Computed values

r²SCAN run on interstitial H near the interface of SiO2 on Si0.5Ge0.5(001) strained to Si, 0.9 Å into the amorphous SiO2 from interface 2, bonded to 1 O at charge +1, bonded to 1 Si at charge -1 (remark: one site in one model; one charge is only metastable; its rebonding leaves an atom further out short of a bond; the same calculation in HSE06 missed its lab check) finished: thermodynamic charge-state transition energy (+1/0) from the valence band top of Si0.5Ge0.5 = -0.07 eV